First-principles data

Formula & Symmetry & Case & Functional & Depth of the deepest S vacancy level from the nearest band edge (HSE06) [eV] & HSE06 donor ionization energy [eV] \\
\hline
In4SeS3 & No. 31 & S-site vacancy (V_S) & the study of a defect in HSE06 (with r2SCAN+rVV10's lattice and size correction) & 0.59 & 0.95 \\